[r²SCAN] Ni₂YLa₃ (C2/m): magnetization M = 0.06 μB/atom
[r²SCAN] CuPt₁₂Co₃ (P4/mmm): magnetization M = 0.57 μB/atom
[r²SCAN] InRh₄La₂Sb₃ (P4̄m2): magnetization M = 0.08 μB/atom
[r2SCAN+rVV10] Bi₂Ba₄N (I4/mmm): magnetization M = 0.10 μB/atom
[r²SCAN] Mn₅Hf₂B₄ (Fmmm): magnetization M = 0.00 μB/atom
[r²SCAN] GaVTi₂ (P4₂/mmc): magnetization M = 0.00 μB/atom
[r2SCAN+rVV10] FeVSe4 (Cm): magnetization M = 0.14 μB/atom
[r²SCAN] Zr₃Mg₃N (Fd3̄m): magnetization M = 0.14 μB/atom
[r²SCAN] RhNb₆Sb (Pm3̄): magnetization M = 0.12 μB/atom
[r²SCAN] TiV2Cr2 (Cmcm): magnetization M = 0.00 μB/atom
[r²SCAN] PtPd₈Co₂ (C2/m): magnetization M = 0.64 μB/atom
[r²SCAN] Ru₂CuKO₈ (R3̄): magnetization M = 0.17 μB/atom
[r2SCAN+U] V₄Ce₃SrO₁₆ (P4̄m2): magnetization M = 0.08 μB/atom
[r²SCAN] Co₂Fe₃ (I4/mmm): magnetization M = 2.47 μB/atom
[r2SCAN+U] Na₂Fe₃P₃O₁₂ (C2/c): magnetization M = 0.00 μB/atom
[r²SCAN] Fe₂LaSiN (Cmcm): magnetization M = 0.00 μB/atom
[r²SCAN] Sn₃Pd₂CoMg₃ (P6̄2m): magnetization M = 0.00 μB/atom
[r²SCAN] PuNp₃O₈ (Pm3̄m): magnetization M = 0.58 μB/atom
[r2SCAN+rVV10] NpCaRb₂Te₄ (P2/m): magnetization M = 0.00 μB/atom
[r2SCAN+U+rVV10] K2WCl6 (C2/m): magnetization M = 0.00 μB/atom
[r²SCAN] Ba3CaGa4 (C2/m): magnetization M = 0.05 μB/atom
[r²SCAN] Pt₃Pd₂Ti₄ (C2/m): magnetization M = 0.00 μB/atom
[r2SCAN+U] K2Cu3RhF12 (P-1): magnetization M = 0.11 μB/atom
[r²SCAN] GaZn₂Ca₈ (Cm): magnetization M = 0.04 μB/atom
[r2SCAN+rVV10] Ce2AgBr8 (C2/m): magnetization M = 0.09 μB/atom
[r²SCAN] PuCr₂K₂S₆ (C2/m): magnetization M = 0.91 μB/atom
[r2SCAN+rVV10] MnSeF (P3m1): magnetization M = 1.33 μB/atom
[r2SCAN+U] Ti₄Fe₃CaO₁₂ (Im3̄): magnetization M = 0.60 μB/atom
[r2SCAN+rVV10] K2CaNpTe4 (P2/m): magnetization M = 0.00 μB/atom
[r²SCAN] Ru₂MgSr₃O₉ (P2₁/c): magnetization M = 0.00 μB/atom
[r²SCAN] RhNi₂ (P2₁/m): magnetization M = 0.81 μB/atom
[r²SCAN] RhMgLa₂O₆ (P1̄): magnetization M = 0.10 μB/atom